compound; symmetry; functional; result
orthorhombic C3HO6Tb; Pnma, no. 62; r²SCAN+rVV10; "electrons per atom (filled shells, Tb 5d) 1.2; band centre from the valence band top (filled shells, Tb 5d) -4.25 eV; electrons per atom (filled shells, H 1s) 0.8; band centre from the valence band top (filled shells, H 1s) -5.77 eV; electrons per atom (filled shells, C 2p) 1.9; band centre from the valence band top (filled shells, C 2p) -6.27 eV"
monoclinic Ni8Pt2Ge; C2/m, no. 12; DFT (r2SCAN); "electrons per atom (filled shells, Ge 4p) 3.2; band centre from the Fermi level (filled shells, Ge 4p) -4.97 eV"
orthorhombic Nb14SnSb; Cmmm, no. 65; DFT (r2SCAN); "electrons per atom (filled shells, Sb 5s) 1.4; band centre from the Fermi level (filled shells, Sb 5s) -10.81 eV; electrons per atom (filled shells, Sb 5p) 3.3; band centre from the Fermi level (filled shells, Sb 5p) -4.31 eV"
cubic CaLaCuAu; F-43m, no. 216; DFT (r2SCAN); "electrons per atom (filled shells, Au 5d) 9.6; band centre from the Fermi level (filled shells, Au 5d) -4.92 eV"
triclinic C4H20MnN4O18V6; P-1, no. 2; r²SCAN+U+rVV10; "electrons per atom (filled shells, V 3d) 2.9; band centre from the valence band top (filled shells, V 3d) -4.13 eV; electrons per atom (filled shells, C 2p) 2.9; band centre from the valence band top (filled shells, C 2p) -5.79 eV; electrons per atom (filled shells, O 2p) 4.8; band centre from the valence band top (filled shells, O 2p) -3.20 eV"
monoclinic Na4PbSi2Se6; C2, no. 5; r²SCAN+rVV10; "electrons per atom (filled shells, Pb 6s) 2.0; band centre from the valence band top (filled shells, Pb 6s) -7.04 eV; electrons per atom (filled shells, Pb 6p) 1.6; electrons per atom (filled shells, Si 3p) 2.4; electrons per atom (filled shells, Se 4p) 4.8; band centre from the valence band top (filled shells, Se 4p) -2.17 eV"
tetragonal FeIn2S4; I-42m, no. 121; r²SCAN+rVV10; "electrons per atom (filled shells, Fe 3d) 6.3; band centre from the valence band top (filled shells, Fe 3d) -3.10 eV; electrons per atom (filled shells, In 5s) 1.0; band centre from the valence band top (filled shells, In 5s) -7.24 eV; electrons per atom (filled shells, In 5p) 1.5; electrons per atom (filled shells, S 3p) 4.7"
monoclinic C4H14Cl2N2Pd; P21/c, no. 14; r²SCAN+rVV10; "electrons per atom (filled shells, N 2p) 3.6; band centre from the valence band top (filled shells, N 2p) -5.62 eV; electrons per atom (filled shells, H 1s) 0.7; band centre from the valence band top (filled shells, H 1s) -5.58 eV; electrons per atom (filled shells, Pd 4d) 8.8; band centre from the valence band top (filled shells, Pd 4d) -1.28 eV"
monoclinic Ba2Pd6BiSb; C2/m, no. 12; r²SCAN+rVV10; "electrons per atom (filled shells, Bi 6p) 3.7; band centre from the Fermi level (filled shells, Bi 6p) -3.11 eV; electrons per atom (filled shells, Sb 5s) 1.5; band centre from the Fermi level (filled shells, Sb 5s) -10.28 eV; electrons per atom (filled shells, Sb 5p) 3.7; band centre from the Fermi level (filled shells, Sb 5p) -3.51 eV"
C14H10N6S4Zn; P21212; r²SCAN+rVV10; "electrons per atom (filled shells, Zn 3d) 9.9; band centre from the valence band top (filled shells, Zn 3d) -5.02 eV; electrons per atom (filled shells, C 2p) 2.4; band centre from the valence band top (filled shells, C 2p) -5.17 eV; electrons per atom (filled shells, N 2p) 3.6; band centre from the valence band top (filled shells, N 2p) -4.47 eV"
rhombohedral Sr2CuZn6Al; R-3m, no. 166; DFT (r2SCAN); "electrons per atom (filled shells, Cu 3d) 9.8; band centre from the Fermi level (filled shells, Cu 3d) -3.54 eV; electrons per atom (filled shells, Zn 3d) 10; band centre from the Fermi level (filled shells, Zn 3d) -7.54 eV; electrons per atom (filled shells, Al 3p) 3.6; band centre from the Fermi level (filled shells, Al 3p) -2.63 eV"
rhombohedral Sc4PtCu3; R-3m, no. 166; DFT (r2SCAN); "electrons per atom (filled shells, Sc 3d) 1.9; band centre from the Fermi level (filled shells, Sc 3d) -2.15 eV; electrons per atom (filled shells, Pt 5d) 9.0; band centre from the Fermi level (filled shells, Pt 5d) -3.99 eV; electrons per atom (filled shells, Cu 3d) 9.7; band centre from the Fermi level (filled shells, Cu 3d) -3.28 eV"
pyrite-type PbO2; Pa-3, no. 205; DFT (r2SCAN); "electrons per atom (filled shells, Pb 6s) 1.0; band centre from the Fermi level (filled shells, Pb 6s) -6.84 eV; electrons per atom (filled shells, Pb 6p) 0.9; band centre from the Fermi level (filled shells, Pb 6p) -3.16 eV; electrons per atom (filled shells, O 2p) 4.9; band centre from the Fermi level (filled shells, O 2p) -1.83 eV"
Ca3Rh2As2; Pbcm; DFT (r2SCAN); "electrons per atom (filled shells, Rh 4d) 8.7; band centre from the Fermi level (filled shells, Rh 4d) -2.49 eV; electrons per atom (filled shells, As 4s) 1.7; band centre from the Fermi level (filled shells, As 4s) -11.53 eV; electrons per atom (filled shells, As 4p) 4.3; band centre from the Fermi level (filled shells, As 4p) -3.55 eV"
monoclinic Tl3CmBr6; P21/c, no. 14; r²SCAN+rVV10; "electrons per atom (filled shells, Br 4p) 5.3; band centre from the valence band top (filled shells, Br 4p) -1.74 eV"
tetragonal Ag2HgSnTe4; I-42m, no. 121; r²SCAN+rVV10; "electrons per atom (filled shells, Sn 5p) 2.2; electrons per atom (filled shells, Te 5s) 1.8; band centre from the Fermi level (filled shells, Te 5s) -11.48 eV; electrons per atom (filled shells, Te 5p) 4.6; band centre from the Fermi level (filled shells, Te 5p) -2.76 eV"
tetragonal YNi9Cu2; P4/mbm, no. 127; DFT (r2SCAN); "electrons per atom (filled shells, Y 4d) 2.3; band centre from the Fermi level (filled shells, Y 4d) -2.89 eV; electrons per atom (filled shells, Ni 3d) 8.8; band centre from the Fermi level (filled shells, Ni 3d) -2.26 eV; electrons per atom (filled shells, Cu 3d) 9.8; band centre from the Fermi level (filled shells, Cu 3d) -2.72 eV"
hexagonal Sc3CoIn3Ge2; P-62m, no. 189; DFT (r2SCAN); "electrons per atom (filled shells, In 5p) 2.3; band centre from the Fermi level (filled shells, In 5p) -3.89 eV; electrons per atom (filled shells, Ge 4s) 1.3; band centre from the Fermi level (filled shells, Ge 4s) -9.26 eV; electrons per atom (filled shells, Ge 4p) 3.2; band centre from the Fermi level (filled shells, Ge 4p) -3.31 eV"
HfTe2; P63mc; r²SCAN+rVV10; "electrons per atom (filled shells, Hf 5d) 2.8; electrons per atom (filled shells, Te 5s) 1.8; band centre from the Fermi level (filled shells, Te 5s) -11.33 eV; electrons per atom (filled shells, Te 5p) 4.4; band centre from the Fermi level (filled shells, Te 5p) -2.90 eV"
orthorhombic TlCuAmSe3; Cmcm, no. 63; r²SCAN+rVV10; "electrons per atom (filled shells, Am 5f) 6.4; band centre from the Fermi level (filled shells, Am 5f) -0.95 eV; electrons per atom (filled shells, Se 4p) 4.4; band centre from the Fermi level (filled shells, Se 4p) -2.49 eV"
hexagonal AuPbSb; P63mc, no. 186; r²SCAN+rVV10; "electrons per atom (filled shells, Sb 5s) 1.7; band centre from the Fermi level (filled shells, Sb 5s) -9.50 eV; electrons per atom (filled shells, Sb 5p) 3.5; band centre from the Fermi level (filled shells, Sb 5p) -3.27 eV"
tetragonal ZnAs2; I4122, no. 98; DFT (r2SCAN); "electrons per atom (filled shells, Zn 3d) 10; band centre from the valence band top (filled shells, Zn 3d) -6.86 eV; electrons per atom (filled shells, As 4s) 1.8; band centre from the valence band top (filled shells, As 4s) -10.42 eV; electrons per atom (filled shells, As 4p) 3.7; band centre from the valence band top (filled shells, As 4p) -2.88 eV"
tetragonal RaLa2ZnO5; I4/mcm, no. 140; DFT (r2SCAN); "electrons per atom (filled shells, La 5d) 1.2; band centre from the valence band top (filled shells, La 5d) -2.21 eV; electrons per atom (filled shells, La 4f) 0.2; band centre from the valence band top (filled shells, La 4f) -1.34 eV; electrons per atom (filled shells, Zn 3d) 9.9; band centre from the valence band top (filled shells, Zn 3d) -4.96 eV"
triclinic PtP2O7; P-1, no. 2; DFT (r2SCAN); "electrons per atom (filled shells, Pt 5d) 7.6; band centre from the valence band top (filled shells, Pt 5d) -3.81 eV; electrons per atom (filled shells, P 3p) 1.1; band centre from the valence band top (filled shells, P 3p) -6.41 eV; electrons per atom (filled shells, O 2p) 5.0; band centre from the valence band top (filled shells, O 2p) -4.08 eV"